compound	space group	theory	modulus of elasticity in shear [GPa]	Young's modulus E [GPa]
hexagonal MgTi35	#187	DFT-LDA	42	114
rhombohedral Ba3W2O9	#166	r²SCAN	61	154
monoclinic K3MnO3	#14	r2SCAN+U	19	49
tetragonal Nb3Se2	#139	r2SCAN+D4	42	106